Simulation summary

Task: estimate the rev-vdW-DF2 result for solid Ti(C5H5)2(OMe)Cl (molecular crystal, orthorhombic, Pbca, Z = 8).
Answer: shortest intermolecular Ti-C contact 4.30 Å